Calculated properties

Ti2AlC MAX phase in P63/mmc, neutral Ti vacancy, 32-atom cell, from the pure elements by DFT-PBEsol => formation energy 5.88 eV
In3Al3P2Sb4 in P3m1, #156, neutral Al-on-In antisite (site 1 of 3), 36-site supercell, all Δμ = 0 relative to the elemental phases by DFT-PBEsol => formation energy -0.22 eV
ordered Sn0.25Ge0.375Si0.375 in P3m1, #156, neutral vacancy on the Si sublattice (site 1 of 3), 32-site supercell, all Δμ = 0 relative to the elemental phases by MACE-MPA-0 (machine-learned potential) => formation energy 1.95 eV
InAlPSb in R3m, neutral Al-on-Sb antisite, 28-atom cell, from the pure elements by DFT-PBE => formation energy 0.08 eV
In2GaAlSb4 in P1, neutral Sb vacancy (next to 1 Al, 2 Ga and 1 In), 32-atom cell, from the pure elements by AM05 (remark: doubtful: it includes the strain energy of another functional's geometry) => formation energy 2.80 eV
TaAl in P4/mmm, #123, neutral N at an interstitial site, 32-atom host supercell, Ta-rich regime by DFT-PBEsol => formation energy -0.49 eV
HfRh3 in Pm-3m, #221, neutral Hf-on-Rh antisite, 32-atom host supercell, Hf-rich regime by r2SCAN+SOC (remark: doubtful: it includes the strain energy of another functional's geometry) => formation energy -1.09 eV
PtCuAl3 in P-3m1, #164, neutral vacancy on the Cu sublattice, 30-site supercell, all Δμ = 0 relative to the elemental phases by SevenNet-0 (machine-learned potential) => formation energy 0.58 eV
LuPd3 in Pm-3m, neutral Lu-on-Pd antisite, 32-atom cell, Lu-rich by MACE-MPA-0 (machine-learned potential) => formation energy -1.07 eV
CsSr2AsCl2 in P-6m2, #187, neutral Sr-on-Cs antisite, 24-site supercell, all Δμ = 0 relative to the elemental phases by revTPSS (remark: doubtful: it includes the strain energy of another functional's geometry) => formation energy 1.27 eV
Ni3Zn2O8 in P63mc, #186, neutral interstitial Zn, 26-site supercell, all Δμ = 0 relative to the elemental phases by WC (remark: doubtful: it includes the strain energy of another functional's geometry) => formation energy -1.84 eV
SnSi2O6 in C2/c, #15, neutral vacancy on the Sn sublattice, 36-site supercell, all Δμ = 0 relative to the elemental phases by DFT-PBEsol => formation energy 12.11 eV
GeSb2Se2Te2 in R3m, #160, neutral vacancy on the Sb sublattice (next to 3 Se and 3 Te), 28-site supercell, all Δμ = 0 relative to the elemental phases by MACE-MPA-0 (machine-learned potential) (remark: doubtful: it includes the strain energy of another functional's geometry) => formation energy 0.46 eV
ordered Hf0.5Zr0.5O2 in P-4m2, #115, neutral vacancy on the Zr sublattice, 24-site supercell, all Δμ = 0 relative to the elemental phases by SevenNet-0 (machine-learned potential) => formation energy 15.32 eV
Mo6InAs in Pm-3, #200, neutral O at an interstitial site, 32-site supercell, all Δμ = 0 relative to the elemental phases by DFT-PBEsol => formation energy 0.88 eV
AsP, neutral P vacancy (site 2 of 3) in a sheet, 36-atom cell, P-rich by MACE-MPA-0 (machine-learned potential) => formation energy 1.00 eV
Pd in Fm-3m, neutral Pd interstitial, 27-atom cell, from the pure elements by DFT-r2SCAN => formation energy 6.05 eV
ZrNbN2 in P-6m2, #187, neutral vacancy on the Nb sublattice, 36-site supercell, all Δμ = 0 relative to the elemental phases by PET-MAD-S 1.6 (machine-learned potential) => formation energy 3.26 eV
MgZn7O8 in Amm2, neutral Mg-on-Zn antisite (site 3 of 4), 32-atom cell, from the pure elements by DFT (LDA) (remark: doubtful: it includes the strain energy of another functional's geometry) => formation energy -2.17 eV
Ge3Si4 in P1, #1, neutral vacancy on the Si sublattice (site 2 of 8), 28-atom host supercell, Si-rich regime by vdW-DF-C09 (remark: doubtful: it includes the strain energy of another functional's geometry) => formation energy 2.40 eV
H2CdO2 in P-3m1, neutral O vacancy, under -1.6% of biaxial strain in the (0001) plane (on the ordered crystal's own axes), 45-atom cell, from the pure elements by PBE+D3 (remark: doubtful: it includes the strain energy of another functional's geometry) => formation energy 3.35 eV
YSi2TaO8 in I-4, #82, neutral vacancy on the O sublattice (site 2 of 2), 24-site supercell, all Δμ = 0 relative to the elemental phases by AM05 (remark: doubtful: it includes the strain energy of another functional's geometry) => formation energy 5.52 eV
YAg4In in F-43m, neutral Ag-on-Y antisite, 24-atom cell, from the pure elements by PW91 (remark: doubtful: it includes the strain energy of another functional's geometry) => formation energy 1.97 eV
ScSbSeTe2 in R3m, #160, neutral vacancy on the Se sublattice, 35-site supercell, all Δμ = 0 relative to the elemental phases by PET-OMat-S+D3(BJ) (machine-learned potential) => formation energy 3.43 eV